First-principles data

When Cs6H2Br3Cl [C2/m] is calculated with r2SCAN+rVV10, the splitting of the top two valence bands is 0.00 eV.

When C11H11NO3S2 [P-1, #2] is calculated with r2SCAN+rVV10, the splitting of the top two valence bands is 0.00 eV.

When CsMgSbTe3 [Cmc21, #36] is calculated with r2SCAN+rVV10, the splitting of the top two valence bands is 0.19 eV.

We ran r2SCAN meta-GGA on Mg2C3 [C2/m] and found that its splitting of the top two valence bands is 0.39 eV.

We ran r2SCAN+rVV10 on LaTe2O5Br [I4/mmm, #139] and found that its splitting of the top two valence bands is 0.01 eV.

When La3Ta2N5Se2 [I4/mmm] is calculated with r2SCAN meta-GGA, the splitting of the top two valence bands is 0.00 eV.

When CaCdSbI [R-3m, #166] is calculated with r2SCAN+rVV10, the splitting of the top two valence bands is 0.00 eV.

When BaAgP3O9 [P212121, #19] is calculated with r2SCAN meta-GGA, the splitting of the top two valence bands is 0.00 eV.